HSE06 predicts that La4Pd2Te8Th (P2, monoclinic) has a computed band gap Eg of 1.47 eV.
RPBE gives the In6Ni12TaTe12(010) surface (P21/m, monoclinic) (remark: relaxed again to a volume 8% larger than its try's) a carbon adsorption energy calculated with the RPBE functional of 4.32 eV.
r2SCAN gives HfNi15Ti4 (P4/m, tetragonal) a computed band gap Eg of 0.00 eV.
HSE06 with spin-orbit coupling gives Al6GaSb7 (P63, hexagonal) an Eg,dir − Eg (HSE06+SOC) of 0.00 eV and a decrease in the HSE06 bandgap on including SOC of 0.24 eV.
r2SCAN+rVV10 predicts that the Ac2O3(013) surface (P21/m, monoclinic) has a specific surface energy of 0.94 J m-2.
r2SCAN gives Nb2SnB3 (Cmmm) an E_f of -0.60 eV atom⁻¹.
r2SCAN predicts that the As8P6Pt4Rh3(100) surface (P21/c, monoclinic) (slab: large) has a CO adsorption energy (r2SCAN) of -1.06 eV.
r2SCAN+rVV10 gives In4Se5 (Cmcm) a computed band gap Eg of 1.31 eV.